Simulation summary

Crystal & Symmetry & System & Theory & Remark & Result \\
\hline
AlGa2InSb4 & P222 & 1 + 1 superlattice & DFT (PBEsol) & - & N(E) within ~0.4 eV of E$_F$ 0.401 states/eV per atom \\
tetragonal Ti$_2$CoCu & P4/nmm & - & DFT (PBEsol) & - & net magnetization 0.27 Bohr magnetons per atom \\
trigonal ZrWN$_2$ & P-3m1 & m/n superlattice, m = 3, n = 3 & DFT (PBEsol) & - & ρ 11.47 g cm⁻³; average distance from each atom to its closest neighbor 2.216 Å; unit-cell edge length a 2.959 Å; c-axis length 17.37 Å; average bond length from W to its 6 closest atoms 2.199 Å; average bond length from Zr to its 6 closest atoms 2.281 Å \\
TaS$_2$ & - & atomically thin sheet, 180°-twisted bilayer, S-on-S stacking & DFT-LDA & - & N(E) within ~0.2 eV of E$_F$ 0.709 states/eV per atom \\
CoNiCu & P3m1 & - & r2SCAN+rVV10 & doubtful: it includes the strain energy of another functional's geometry & ΔH$_f$ 0.06 eV atom⁻¹ \\
Cs2CdPbF6 & R-3m & 2 + 2 superlattice & DFT-LDA & - & cell volume per atom 18.9 Å³/atom \\
orthorhombic ordered Ta$_{0.25}$Nb$_{0.75}$C & Pmm2 & - & MACE-MPA-0 (machine-learned potential) & - & shear modulus (VRH average) 148.6 GPa; polycrystalline Young's modulus (Hill) 390.2 GPa; highest Gamma-point phonon wavenumber of the calculated cell 644.9 cm-1 \\
monoclinic SnGeSSe & Pm & - & rev-vdW-DF2 & - & direction-averaged hole mass m$_h$ (harmonic mean) 0.351 m₀ \\
NbWTa2S3Te3Se2 & P3m1 & 1 + 1 superlattice & PBE+rVV10L & - & N(E) within ~0.4 eV of E$_F$ 0.633 states/eV per atom \\
InS & - & sheet & DFT-LDA & doubtful: it includes the strain energy of another functional's geometry & ΔH$_f$ -0.56 eV atom⁻¹ \\
Ag3Au3InSn & P-6m2 & 3 + 3 superlattice & PET-OMAD-S (machine-learned potential) & - & ΔH$_f$ -0.08 eV atom⁻¹ \\
monoclinic In$_3$GaAl$_2$Sb$_3$As$_3$ & Pm & m/n superlattice, m = 2, n = 2 & MACE-MPA-0 (machine-learned potential) & - & shear modulus (VRH average) 22.23 GPa; polycrystalline Young's modulus (Hill) 58.05 GPa; Voigt-Reuss-Hill Poisson ratio ν$_{VRH}$ 0.306; Vickers hardness H$_V$ from an empirical formula 3.357 GPa; longitudinal acoustic velocity (polycrystalline average) 3.999 km s⁻¹; polycrystalline transverse sound velocity 2.116 km s⁻¹ \\
Ti2PdPtGeSi & P-4m2 & 2 + 2 superlattice & DFT (PBE) & doubtful & m$_e$* 0.56 m₀ \\
HfWN2 & P-3m1 & - & DFT (PBE) & - & unit-cell edge length a 2.939 Å; c-axis length 5.884 Å; ρ 14.72 g cm⁻³; average distance from each atom to its closest neighbor 2.229 Å; average bond length from Hf to its 6 closest atoms 2.280 Å \\
monoclinic Ir$_2$Cu$_3$Ni$_3$ & P2/m & m/n superlattice, m = 1, n = 1 & DFT (PBE) & - & ΔH$_f$ 0.08 eV atom⁻¹ \\
monoclinic Hf$_2$SnSiO$_8$ & Pc & m/n superlattice, m = 2, n = 2 & SevenNet-l3i5+D3(BJ) (machine-learned potential) & - & ΔH$_f$ -2.81 eV atom⁻¹ \\